First-principles data

1. Mg single atom on a free-standing 1H-WSe₂ monolayer with a single O-for-Se substitution in the top Se layer, landing site when arriving from above, periodic 81-atom sheet: HSE06+rVV10 on r2SCAN+rVV10 geometries E_HOMO vs. vacuum level on the side with the atom -4.51 eV, LUMO energy referenced to vacuum at the atom-bearing face -3.59 eV
2. α-cristobalite SiO2(101) with 4.9 single silanols per nm², reaction O-SiMe3* + AlMe3 → O-AlMe2* + SiMe4 (inhibitor's displacement; following O-H* + SiMe3(NMe2) → O-SiMe3* + HNMe2; the grafted Si is bonded to one O of the surface), 1.63 nm² cell: RPBE//r2SCAN+rVV10 (remark: not checked against measurements) adsorption energy prior to reaction, negative for binding -0.10 eV, energy of the separated products relative to the separated reactants -0.78 eV, E_rxn at the most stable site found (separated products vs. separated reactants) -0.89 eV, energy change from separated reactants to products still adsorbed on the surface -0.46 eV, desorption energy E_des (gaseous product) -0.32 eV
3. gas-phase electron-impact dissociative ionization e + C₆F₁₂O → (CF₃)₂CFCO⁺ + C₂F₅ + 2e, parent molecule: perfluoro(2-methyl-3-pentanone): PBE0-D3(BJ)//ωB97X-D3(BJ) minimum energy thermochemically required for the reaction at 0 K 11.62 eV
4. pristine TiN(100), reaction BuPO3H2 → O2P(OH)Bu* + H* (by O-H scission, with the H going to the surface's N; BuPO3H2 = butylphosphonic acid), A = 1.16 nm², P = 10 Pa: transition-state theory on rev-vdW-DF2//r2SCAN+rVV10 (remark: this method missed its lab check on sticking probabilities; no saddle was found; the adsorbed molecule has all but reacted; the product can fall back, so it assumes a further step that takes 1 s) base-10 logarithm of the per-site net rate in s⁻¹ at 150 °C, assuming no competing reactions 4.3, base-10 logarithm of the per-site net rate in s⁻¹ at 250 °C, assuming no competing reactions 4.3, base-10 logarithm of the per-site net rate in s⁻¹ at 350 °C, assuming no competing reactions 2.3, base-10 logarithm of the per-site net rate in s⁻¹ at 450 °C, assuming no competing reactions -0.1
5. the reaction SiHCl2* → SiHCl* + Cl* on Si-terminated PtSi(011) (axes b < a < c): harmonic transition-state theory on RPBE//rev-vdW-DF2 (remark: no saddle was found on the path) log10 k_f(200 °C) in s⁻¹ 7.0, log10 k_f(300 °C) in s⁻¹ 8.1, log10 k_f(400 °C) in s⁻¹ 8.9, common logarithm of the rate constant of the back reaction in s⁻¹ per site, at 300 °C and unit coverages 6.4
6. PtS₂ on GaS (antiparallel heterobilayer, AbbA BaC stacking), site order bottom to top, uppercase = anion, coherently strained layers: rev-vdW-DF2 (remark: not checked against measurements; sensitive to the choice of valence shells) d_int (distance between the layers' facing atomic planes) 3.071 angstrom
7. MoSi₂ (I4/mmm), C11b, tension ∥ [110], all other σ_ij = 0: RPBE (remark: the same calculation in r2SCAN missed its lab check; in r2SCAN an instability sets in before the peak) ideal strength in tension (first peak of the true stress vs. strain curve) 36.8 GPa
8. Pb₃Y (Pm-3m), r2SCAN-optimized geometry: PBEsol + Boltzmann transport with a constant mean free path (remark: the same calculation in r2SCAN missed its lab check) ordinary Hall effect (OHE) coefficient at 295 K (weak field, negative for electrons) 2.65 ×10⁻¹⁰ m³/C
9. hydroxyl-covered monoclinic HfO₂(001) with 7.6 bridged OH groups per nm², band of the O-H stretch of hydrogen-bonded OH bonded to two Hf (the higher in wavenumber of 2 such; one mode per cell) at the reacting site after the step O-H* + HfCl4 → O-HfCl3* + HCl, cell covering 1.1 square nanometres: r2SCAN+rVV10 (remark: the product may have lower forms) mean internuclear distance r of the bonds taking part in the stretch 0.976 angstrom, Cartesian harmonic force constant k coupling the two atoms along their bond 42.7 eV/Å², HB length (H...O) 2.10 angstrom
10. C_Ni in NiAl(100) (Al-terminated, site depth 4.3 Å), C shifts off the site during geometry optimization: rev-vdW-DF2 (remark: this method missed its lab check on pure metals; the clean slab may be magnetic; run without spin, though it may be magnetic) substitutional incorporation energy of C from CH₄ gas, with 2 H₂ released and the displaced Ni placed in ferromagnetic solid Ni 4.45 eV
11. reaction CHCCHCHCHCHO* + O* → CHCCHCCHCHO* + OH* on the Ru(0001) surface: RPBE//rev-vdW-DF2 activation barrier with respect to the separately adsorbed reactants 1.56 eV
12. H-doped β-Ga₂O₃ (C2/m, 1.67% of O sites substituted, 9.5×10²⁰ cm⁻³), ordered array of neutral impurities, 3 nearest-neighbor Ga of which 1 tetrahedral, pure host's r2SCAN lattice, local symmetry C_s, spin-orbit coupling neglected: HSE06 on r2SCAN geometries (remark: this method missed its lab check; another form is close in energy, and other methods may prefer it) computed band-gap change ΔE_g for jellium electron doping of the pure host to the same carrier concentration -0.108 eV, shift of the absorption edge to higher energy in the dopant-free host with the same number of extra electrons in jellium 0.978 eV, conductivity effective mass of the undoped host with an equal electron concentration in jellium 0.404 mₑ, bare plasma energy of the jellium-doped host at the same electron density 1.80 eV
13. an isolated pair of neutral Nb and Ba atoms, lowest electronic state found: scalar-relativistic r2SCAN highest occupied one-electron energy level at an internuclear separation of 2.4 Å -2.97 eV, highest occupied one-electron energy level at an internuclear separation of 2.6 Å -2.96 eV
14. As₂Se₃ (amorphous), reaction As-As + H2O → As-OH + H-As of one molecule with one As-As bond, at one 2.52 Å bond picked for a low transition state, with the attacked As bonded to 2 Se and 1 As, and the leaving As to 2 Se and 1 As at angles of 86° and 96° to the bond: rev-vdW-DF2 on r2SCAN+rVV10 geometries (remark: the same calculation in r2SCAN+rVV10 missed its lab check on reaction energies; a learned potential made the glass; other bonds change too; includes a lasting rearrangement of the glass) energy of the product minus that of the free molecule plus the empty glass 0.50 eV
15. surface-bound MoO(HCl)(NH₂)Cl₂ on (001)-oriented, Mo/N-terminated beta-phase Mo₂N: optB88-vdW//rev-vdW-DF2 (remark: the same calculation in rev-vdW-DF2 missed its lab check) formation energy relative to Mo(s), HCl(g), NH₃(g), H₂O(g) and H₂(g) -6.51 eV
16. 6-cation-layer free-standing (001) slab of C2/m θ-Al₂O₃, indexed on a 11.8 × 2.9 × 5.6 Å cell, 2×1 cell, with 2 × (O replaced by NH) on each face per 34 Å² cell: r2SCAN+rVV10 (remark: the same calculation in HSE06 missed its lab check; sensitive to the arrangement of H; the k-mesh can miss a band edge) ionisation energy from the bulk band edge (mean of both faces) 6.88 eV